First-principles data

clean Ge(111)-2×2 with adatoms, reaction Ga(CH3)3(g) → Ga(CH3)2* + CH3* (dissociative adsorption; Ga(CH3)2 goes to the Ge rest atom and CH3 to the Ge adatom) at an adatom and the nearest rest atom (bare Ge and bare Ge), 1.66 nm² cell
functional: r²SCAN+rVV10
d(Ga–Ge) at the TS (bond formed): 2.56 Å
d(C–Ge) at the TS (bond formed): 2.42 Å
TS bond length of the Ga–C bond that is cleaved: 2.21 Å
lower-bound estimate of the transition structure's imaginary frequency: 350 cm^-1

the second transition state in the aqueous cleavage of the Si-N bond of SiF3-NHSiH3 (a cluster model of silicon nitride) by H3PO4, 4 further explicit waters, etchant at 1 mol/L, associative path; at this point: H transfer
functional: ωB97M-V/SMD//B3LYP-D4
Si(central)–N(leaving) Wiberg index: 0.63
IAO-derived charge of the silicon center: 1.99 e
partial charge on the leaving nitrogen from intrinsic atomic orbital analysis: -1.07 e

TaN [P-62m], Ag migration by the vacancy mechanism, on Ta's site, paired with a vacancy of Ta, rich limits set by the pure elements or spontaneous vacancies, ignoring other compounds
functional: r2SCAN meta-GGA
remark: this method missed its lab check; may not be converged with the cell's size; diffusion in real samples may be far faster
Ea for diffusion, equilibrium cv, Ta-rich: 6.88 eV
Ea for diffusion, equilibrium cv, N-rich: 4.18 eV

polar orthorhombic (Pca21) ZrO2 with Sc on 12.5% of the cation sites and W on 6.25% of the cation sites, stress-free, one quasi-random Zr26Sc4W2O64 cell
functional: GGA-PBEsol
remark: not checked against measurements
⟨ε∞⟩: 5.61